r²SCAN predicts that calcium dicarbide (CaC$_{2}$) in Immm has a mean Bader atomic volume of calcium of 13.0 Å³ and a mean Bader atomic volume of carbon of 18.0 Å³.

r2SCAN+rVV10 gives Ba$_{2}$SeF$_{2}$ in I4/mmm a mean Bader atomic volume of barium of 24.9 Å³, a mean Bader atomic volume of selenium of 40.5 Å³ and a mean Bader atomic volume of fluorine of 14.8 Å³.

r²SCAN predicts that YZn3P3 in P63/mmc has a mean Bader atomic volume of yttrium of 14.8 Å³, a mean Bader atomic volume of zinc of 14.4 Å³ and a mean Bader atomic volume of phosphorus of 25.8 Å³.

r²SCAN gives Y$_{8}$BSe$_{4}$S$_{3}$ in R-3m a mean Bader atomic volume of yttrium of 15.7 Å³, a mean Bader atomic volume of boron of 25.5 Å³, a mean Bader atomic volume of selenium of 31.7 Å³ and a mean Bader atomic volume of sulfur of 27.3 Å³.

r²SCAN gives Ir4SiP in P4/mmm a mean Bader atomic volume of iridium of 17.6 Å³, a mean Bader atomic volume of silicon of 6.2 Å³ and a mean Bader atomic volume of phosphorus of 10.3 Å³.

r2SCAN+rVV10 gives C$_{16}$H$_{16}$N$_{6}$O$_{12}$ in P-1 a mean Bader atomic volume of carbon of 8.5 Å³, a mean Bader atomic volume of hydrogen of 4.5 Å³, a mean Bader atomic volume of oxygen of 16.9 Å³ and a mean Bader atomic volume of nitrogen of 9.0 Å³.

r²SCAN gives Ni$_{2}$RuRh$_{5}$ in I4/mmm a mean Bader atomic volume of nickel of 10.3 Å³, a mean Bader atomic volume of ruthenium of 13.9 Å³ and a mean Bader atomic volume of rhodium of 14.1 Å³.

r²SCAN predicts that Hf3Ni2Cu in Cmmm has a mean Bader atomic volume of hafnium of 14.5 Å³, a mean Bader atomic volume of nickel of 17.8 Å³ and a mean Bader atomic volume of copper of 17.1 Å³.